Calculated properties

Formula, Case, Method, Remark, Initial-state Zn 1s binding-energy shift (relative to its element's mean in the defect-free film) [eV], Initial-state Zn 1s binding-energy shift (relative to the same atom without the defect) [eV]
amorphous InGaZnO4 of low density (5.53 g/cm³), "Zn atom (bonded to 4 O and 1 H; to 3 O without the defect; 1.74 Å from the defect) at an O vacancy holding two H (charge +2; as one H on metal and a hydroxyl; the missing O was bonded to 1 Ga and 2 Zn; nearest metals Ga at 2.1 Å, Zn at 2.2 Å, Zn at 2.5 Å, Zn at 3.3 Å and Ga at 3.9 Å)", r²SCAN, "not checked against measurements; a learned potential made the glass; without the cell's charged background, about 0.2 eV higher per unit of positive charge; with the core hole its sign may differ", 0.42, 0.35